{"formula": "gaseous RhMeCl2⁺", "case": "cation of: dichloro(methyl)rhodium", "xc": "ωB97M-V//ωB97X-D3(BJ)", "remark": "a ground state's spin is unsure", "ground-state spin multiplicity": 2}
{"formula": "gaseous MoCl2(OEt)⁻", "case": "anion of: dichloro(ethoxo)molybdenum", "xc": "ωB97M-V//ωB97X-D3(BJ)", "ground-state spin multiplicity": 5}
{"formula": "gaseous SiF(NHMe)", "case": "name: fluoro(methylamido)silicon", "xc": "ωB97M-V//ωB97X-D3(BJ)", "ground-state spin multiplicity": 1}
{"formula": "gaseous TeI", "xc": "ωB97M-V//PBE0-D3(BJ)", "remark": "spin-orbit coupling is treated only roughly", "ground-state spin multiplicity": 2}
{"formula": "gaseous PdO(OH)", "case": "name: hydroxooxopalladium", "xc": "ωB97M-V//ωB97X-D3(BJ)", "ground-state spin multiplicity": 4}
{"formula": "gaseous Ga(NH3)", "case": "name: amminegallium", "xc": "ωB97M-V//ωB97X-D3(BJ)", "ground-state spin multiplicity": 2}
{"formula": "gaseous Zr(NMe2)(OH)⁻", "case": "anion of: (dimethylamido)(hydroxo)zirconium", "xc": "ωB97M-V//ωB97X-D3(BJ)", "ground-state spin multiplicity": 2}
{"formula": "gaseous Co(CH3O)(CO)2", "xc": "ωB97M-V//ωB97X-D3(BJ)", "ground-state spin multiplicity": 3}
{"formula": "gaseous Fe(tfac)3", "case": "tfac: trifluoroacetylacetonato", "xc": "ωB97M-V//PBE0-D3(BJ)", "remark": "a ground state's spin is unsure", "ground-state spin multiplicity": 6}
{"formula": "gaseous [CuF]2", "xc": "ωB97M-V//PBE0-D3(BJ)", "ground-state spin multiplicity": 1}
{"formula": "gaseous IrH2F⁺", "case": "cation of: fluorodihydridoiridium", "xc": "ωB97M-V//ωB97X-D3(BJ)", "ground-state spin multiplicity": 2}
{"formula": "gaseous Ru(chd)(CO)⁺", "case": "cation of: carbonyl(1,3-cyclohexadiene)ruthenium", "xc": "ωB97M-V//ωB97X-D3(BJ)", "ground-state spin multiplicity": 2}